r2SCAN+rVV10 predicts that PbAt$_{2}$ (space group R$\bar{3}$m) has a directional harmonic mean hole mass ⟨1/m$_{h}$*⟩⁻¹ of 0.576 m₀. r2SCAN+rVV10 predicts that FeBi$_{2}$F$_{8}$ (space group C2/m) (remark: doubtful) has a directional harmonic mean hole mass ⟨1/m$_{h}$*⟩⁻¹ of 7.000 m₀. optB88-vdW gives In$_{2}$Ga$_{4}$Te$_{3}$SSe$_{2}$ (space group Cm) a directional harmonic mean hole mass ⟨1/m$_{h}$*⟩⁻¹ of 0.804 m₀. HSEsol gives a nanosheet of Na$_{2}$ZrCl$_{6}$ (space group R$\bar{3}$) (1L) (remark: doubtful) a directional harmonic mean hole mass ⟨1/m$_{h}$*⟩⁻¹ of 5.649 m₀. LAK predicts that La$_{4}$PdPtN$_{4}$ (space group Cmmm) (remark: doubtful: the gap is so narrow that the bands may be inverted) has a directional harmonic mean hole mass ⟨1/m$_{h}$*⟩⁻¹ of 0.278 m₀. PBEsol predicts that Zn2Ge3O8 (space group C2/m) (remark: doubtful) has a directional harmonic mean hole mass ⟨1/m$_{h}$*⟩⁻¹ of 1.587 m₀. r²SCAN gives CdHgSe2 (space group C2/c) a directional harmonic mean hole mass ⟨1/m$_{h}$*⟩⁻¹ of 0.623 m₀. TASK predicts that a nanosheet of InSbS (space group Cm) (1L) has a directional harmonic mean hole mass ⟨1/m$_{h}$*⟩⁻¹ of 0.778 m₀.